Computed values

formula	space group	system	theory	average volume per atom [Å³/atom]
Al3 Co3 Li3 Nb2 Ta1	Cc, monoclinic	-	r²SCAN	13
In5As3S3	Pmm2	+3.6% biaxial strain in the (010) plane	PET-MAD-S 1.6 (machine-learned potential)	30
C4 Hf5 Mo1 N2	C2/m, monoclinic	-	GGA-PBEsol	12
Cl2 I2 Mg1 Tl2	I4/mmm, tetragonal	pressurized to 1.5 GPa	MACE-MPA-0 (machine-learned potential)	31